With r2SCAN ΔSCF on r2SCAN+rVV10 geometries, we obtain for a surface Mo atom (bonded to O and 10 Mo, and to Cl of the adsorbate; 1.1 Å below the adsorbate-free surface's top heavy atom; one of 4 alike) beside reacted MoOCl4 (split into Cl3MoO (on Mo and O) and Cl (on Mo)) on 0.5 ML O(3-fold hollow)/Mo(110)-(2×1) (adsorbed at an areal density of 0.89/nm²) (remark: its lab check passed, but had no case like this; other products may be lower) a BE(Mo 3d5/2) relative to the Fermi edge with single-line experimental calibration of 228.05 eV, a Mo 3d5/2 binding energy shift relative to the substrate peak of 0.16 eV, an initial-state contribution to the substrate-referenced molybdenum 3d5/2 binding-energy shift of 0.31 eV and a core-hole screening contribution to the Mo 3d5/2 BE shift relative to the substrate signal of -0.15 eV.